| crystal | case | functional | remark | Al 2p binding energy shift with respect to the pristine bulk [eV] |
|---|---|---|---|---|
| alpha-Al<sub>2</sub>O<sub>3</sub> | fluorine–hydrogen complex (F<sub>O</sub>–H<sub>i</sub>), charge -2, atom: Al with 1 H at 1.54 Å, 1 F at 1.83 Å and 3 O at 1.86 to 2.31 Å, 1.3 Å from the defect | HSE06 ΔSCF on r2SCAN geometries | such values missed their lab check, which had only other elements | -2.06 |